Simulation summary

4H-silicon carbide [P6<sub>3</sub>mc], pair made of a N interstitial defect and a N interstitial defect, 4H polytype, charge +1, spin 1/2, about C1 symmetry, nucleus: Si with 4 C at 1.85 to 1.90 Å, 2.78 Å from the atom with the most spin
functional: HSE
remark: this charge is never the stable one; the isotropic part lacks core polarization
A<sub>iso</sub>(²⁹Si): -106 MHz
axial component b of the ²⁹Si hyperfine tensor (A∥ = a + 2b): -14.8 MHz

low-density amorphous InGaZnO<sub>4</sub> (5.24 g/cm³), O atom (bonded to 1 Ga and 2 Zn; 2.99 Å from the defect) at an O vacancy holding one H (charge +1; as H on metal; the missing O was bonded to 1 In, 1 Ga and 1 Zn; nearest metals Ga at 1.5 Å, Zn at 2.4 Å, In at 3.3 Å, Zn at 3.4 Å and Zn at 3.4 Å)
functional: r²SCAN
remark: not checked against measurements; a learned potential made the glass; without the cell's charged background, about 0.2 eV higher per unit of positive charge; with the core hole its sign may differ
initial-state contribution to the O 1s binding energy shift from the average over O atoms in the defect-free film: -0.13 eV
O 1s binding energy shift in the initial-state approximation, relative to the same atom without the defect: 0.25 eV